Calculated properties

Compound & Symmetry & System & Method & E$_{form}$ [eV per atom] \\
\hline
monoclinic lead manganese niobium oxide Pb$_{2}$MnNbO$_{6}$ & Cm & - & r2SCAN+U+rVV10 & -2.1 \\
orthorhombic Fe$_{2}$Li$_{2}$O$_{11}$P$_{3}$ & Amm2 & - & r2SCAN+U & -2.3 \\
orthorhombic intermetallic PtAu$_{7}$In$_{2}$ & Amm2 & spin polarization neglected & DFT (r2SCAN) & -0.1 \\
Sc3BC4 & C2/m & no spin & DFT (r2SCAN) & -0.3 \\
Ca2YH7 & P-3m1 & - & r2SCANh & -0.6 \\
rhombohedral potassium copper arsenide K$_{3}$Cu$_{3}$As$_{2}$ & R$\bar{3}$m & - & r2SCAN+rVV10 & -0.4 \\
LiMn2AgAs2 & P4222 & - & DFT (r2SCAN) & -0.4 \\
orthorhombic zinc cobalt oxide ZnCo$_{2}$O$_{3}$ & Cmc2$_{1}$ & - & r2SCAN+U & -1.4 \\
hexagonal lutetium iridium aluminum silicide Lu$_{3}$IrAl$_{3}$Si$_{2}$ & P$\bar{6}$2m & - & DFT (PBE) & -0.8 \\
rhombohedral rubidium strontium chromium oxide Rb$_{2}$SrCr$_{2}$O$_{8}$ & R$\bar{3}$m & - & DFT (r2SCAN) & -2.3 \\
tetragonal potassium barium indium telluride KBa$_{2}$InTe$_{4}$ & I$\bar{4}$2m & - & DFT (PBE) & -1.2 \\
rhombohedral INbSe & R3m & - & r2SCAN+rVV10 & -0.9 \\